Calculated properties

[r2SCAN+rVV10] Nb₄H₃Se₂S₆ (P6₃/mmc): formation enthalpy = -1.0 eV atom⁻¹
[r2SCAN] Hf₄C₃ (C2/m): formation enthalpy = -0.9 eV atom⁻¹
[HSE06] AgInW₂O₈ (P2/c): formation enthalpy = -1.8 eV atom⁻¹
[r2SCAN] Sr₄V₂O₉ (P3̄c1): formation enthalpy = -2.9 eV atom⁻¹
[r2SCAN+rVV10] CaBi₄O₉ (P2/c): formation enthalpy = -1.5 eV atom⁻¹
[HSE06] BaYAgTe3 (Cmcm): formation enthalpy = -1.5 eV atom⁻¹
[r2SCAN] cristobalite-type BAsO₄: formation enthalpy = -1.8 eV atom⁻¹
[r2SCAN+rVV10] orthorhombic LaTiO₃: formation enthalpy = -3.6 eV atom⁻¹
[r2SCAN] TaNi₃Pt₄ (I4/mmm): formation enthalpy = -0.4 eV atom⁻¹
[r2SCAN+rVV10] ScInS₃ (Cmc2₁): formation enthalpy = -1.4 eV atom⁻¹
[r2SCAN] BiTaO4 (P-1): formation enthalpy = -2.4 eV atom⁻¹
[r2SCAN] Tm₄NiAl (F4̄3m): formation enthalpy = -0.4 eV atom⁻¹
[r2SCAN] Sm4RhIn (F-43m): formation enthalpy = -0.6 eV atom⁻¹
[r2SCAN] Cr3Rh7 (Amm2): formation enthalpy = -0.1 eV atom⁻¹
[r2SCAN+rVV10] Sc2Ge2O7 (Fd-3m): formation enthalpy = -2.8 eV atom⁻¹
[r2SCAN+rVV10] Tl₃S₂ (P2₁): formation enthalpy = -0.3 eV atom⁻¹